r2SCAN run on Al at the Σ17 (530)[001] symmetric tilt grain boundary in bcc Mo, substituting for Mo, 3.46 solute atoms per nm² finished: minimum Al-Mo distance = 2.71 Å, minimum Al-Al internuclear distance = 3.15 Å, Bader charge qB of the Al impurity = 0.86 e, increase in normal expansion over the pure, solute-free grain boundary = -0.01 Å
r²SCAN-D4/SMD//B3LYP-D4 run on O–O-preserving pathway for Zr–N cleavage by H2O2(aq) in a ZrF3-NH2 cluster representing the oxidized surface of zirconium nitride, 3 further explicit waters, etchant at 1 mol/L, a path on which the metal first binds the new group (remark: this method missed its lab check; the change with temperature is unreliable; the metal has fewer neighbors than in many solids, so may react far more easily than its film; the metal may hold too few waters; ωB97M-V's barriers on metals are below measured ones) finished: log10 of the pseudo-first-order Eyring rate constant per bond in s⁻¹ at 80 °C and 1 mol/L etchant = 5.2
r2SCAN run on YAl3N4 [Cm], substitutional erbium on the aluminum site, an ordered alloy, on the 2a site with 4 N neighbours at a mean 1.96 Å (remark: this charge state isn't settled) finished: shortest Er–N bond length, q = +1 = 2.17 Å, distance of the Er atom from the lattice site, charge +1 = 0.05 Å
transition-state theory on r²SCAN+rVV10 run on slab of Ge(111) whose top-layer atoms are each capped with one H, etch step (*Ge)GeHCl2 + H2O(g) → *GeH + GeHCl2(OH)(g) (H2O breaking the last Ge-Ge back bond), 1.25 nm² cell (remark: this method missed its lab check on barriers) finished: log base 10 of the number of barrier crossings per second per open site from the gas at 25 °C and 1 Torr = -24.8, log base 10 of the number of barrier crossings per second per open site from the gas at 250 °C and 1 Torr = -13.3, log base 10 of the number of barrier crossings per second per open site from the gas at 600 °C and 1 Torr = -7.1, log10 of the elementary-step rate constant in s⁻¹ from the adsorbed state at T = 25 °C = -20.0, log10 of the elementary-step rate constant in s⁻¹ from the adsorbed state at T = 250 °C = -7.0, log10 of the elementary-step rate constant in s⁻¹ from the adsorbed state at T = 600 °C = -0.2
r²SCAN on HSE06 geometries run on beta-gallium sesquioxide, zirconium-calcium pair (Zr_Ga–Ca_Ga), charge +1, spin 1/2, on the Ga site with 6 O at a mean 2.00 Å and the Ga site with 6 O at a mean 2.00 Å, about C1 symmetry, nucleus: O with 3 Ga at 1.86 to 1.95 Å, 2.74 Å from the atom with the most spin finished: nuclear quadrupole coupling constant of ¹⁷O = 6.21 MHz, site spin magnetisation (Voronoi-cell integration) = 0.061 electrons
r2SCAN run on elemental ruthenium [P63/mmc], interstitial B paired with interstitial H, 96-site supercell, 4.70 Å apart, sharing no host neighbours, B beside 6 Ru, H beside 6 Ru finished: change in relaxation volume upon pair formation = 0.0 Å^3, largest shift in position of any host atom = 0.13 Å, net Bader charge of boron = -0.05 e, minimum B-Ru distance = 2.02 Å, net Bader charge of hydrogen = -0.20 e, minimum H-Ru distance = 1.92 Å
r²SCAN on r²SCAN+rVV10 geometries run on amorphous GeO2, reaction Ge-O + CH3OH → Ge-OCH3 + H-O of one molecule with one Ge-O bond, lowest found in a search over such bonds (remark: barely checked against measurements; a learned potential made the glass; probably about 0.2 eV too low, to judge by coupled cluster on molecules; the attacked bond doesn't fully break) finished: transition-state energy relative to the gas-phase molecule and pristine glass = 0.05 eV
HSE06 run on beta-Si3N4 [P63/m], Bi on Si's site, charge -2, spin 1/2, about Cs symmetry, nucleus: Si with 4 N at 1.67 to 1.77 Å, 2.92 Å from the atom with the most spin, mean of 2 alike (remark: the isotropic part lacks core polarization) finished: ²⁹Si A-tensor principal component of least magnitude = -9.69 MHz, middle principal silicon-29 HFC value by magnitude = -10.3 MHz, ²⁹Si principal hyperfine coupling constant of largest magnitude = -12.2 MHz
r2SCAN run on Pt2Si [I4/mmm], in shear on (011) along [11-1], other stresses relaxed finished: bond length d of the most stretched Pt–Pt pair at a shear strain of 5.2% = 2.845 Å
r²SCAN+rVV10 run on α-cristobalite SiO2(101) with a single-silanol surface concentration of 4.9 × 10¹⁴ cm⁻², reaction O-H* + SiH3(NsBu2) → O-SiH2(NsBu2)* + H2 (first ligand exchange; NsBu2 = di-sec-butylamido), 1.63 nm² cell finished: d(Si–O) of the new bond in the product = 1.65 Å
PBEsol on HSE06 geometries run on diamond cubic elemental silicon, lithium-zinc pair (Li_i–Zn_Si), charge 0, spin 1/2, about C1 symmetry, nucleus: Si with 3 Si at 2.33 to 2.37 Å, 1 Zn at 2.50 Å and 1 Li at 2.68 Å, with the most spin (remark: probably depends on the cell's size; the isotropic part lacks core polarization) finished: isotropic HFCC of ²⁹Si = -42.9 MHz, axial component b of the ²⁹Si hyperfine tensor (A∥ = a + 2b) = -14.7 MHz
r²SCAN+rVV10 run on Rh(111) with no preadsorbed species, band of the skeletal bend at CH bonded to two C and Rh (mixed with the skeletal bend at Rh bonded to two C and 9 Rh; the highest in wavenumber of 3 such; one mode per cell) at the reacting site before the step C5H5* + H* → CpH (earlier: CpH dissociates at a bond to H), 1.0 nm² cell (remark: not checked against measurements) finished: IR intensity per cell with the field normal to the surface = 0.0 km/mol
HSE06-D3(BJ)//r²SCAN+rVV10 run on (-111) surface of monoclinic HfO2, hydroxylated with 2.3 terminal and 2.3 bridging OH plus 2.3 H2O per nm², reaction O-H* + Hf(NEtMe)4 → O-Hf(NEtMe)3* + HNEtMe (first ligand exchange), 1.31 nm² cell (remark: r2SCAN+rVV10 missed its lab check on barriers) finished: transition-state energy relative to the separated reactants = -1.57 eV, E(TS) − E(adsorbed products) = 0.22 eV
HSE06-D3(BJ)//r²SCAN+rVV10 run on clean GaN(000-1) 2x2, Ga adatom model, neutral Sn atom on Ga's site, 1.05 nm² cell (remark: r2SCAN+rVV10 missed its lab check; the polar slab has an unscreened field; the reference has a trapped carrier, so it depends on that one's depth) finished: E_seg from the 6th atomic layer to the adatom site, negative = favorable = -0.95 eV, segregation energy, 6th atomic layer → 2nd atomic layer (negative = favourable) = -0.58 eV, layer-6-to-layer-4 segregation energy, negative values favour segregation = -0.17 eV
PBE0-D3(BJ) on r²SCAN+rVV10 geometries run on amorphous LaAlO3, reaction La-O + H2 → La-H + H-O of one molecule with one La-O bond, at one 2.5 Å bond picked as typical, with the attacked La bonded to 8 O, and the leaving O to 1 Al and 3 La at angles of 92°, 98° and 104° to the bond (remark: a learned potential made the glass; leaves out any barrier to the bond's final parting) finished: computed Γ-point band gap of the cell at the transition state = 5.61 eV
r²SCAN-D4//ωB97X-D3(BJ) run on the gas-phase dissociative electron attachment e⁻ + TeMe(NEt2) → TeMe + NEt2⁻ (remark: not checked against measurements) finished: thermochemical threshold at 0 K = 0.83 eV